First-principles data

Compound, Space group, Functional, Remark, Highest optical phonon frequency at Γ [cm-1]
Y3PtIn5, No. 189, PET-OMat-S (machine-learned potential), without LO-TO splitting, 163
HfAuAg, No. 123, MACE-MPA-0 (machine-learned potential), without LO-TO splitting, 159
RuSbP, Pmn21, SevenNet-0 (machine-learned potential), without LO-TO splitting, 325
RbAu2AsS4, No. 23, GGA-PBEsol, without LO-TO splitting, 372
La6In2Al, No. 189, GGA-PBEsol, without LO-TO splitting, 255
CsMgTlTe2, No. 12, GGA-PBEsol, without LO-TO splitting, 260
NiAgCu2, No. 139, GGA-PBEsol, without LO-TO splitting, 249
CoAgAl2, I-4m2, EAM (force field), doubtful: it relaxed to a cell whose proportions differ from the given one's by over 8%; without LO-TO splitting, 294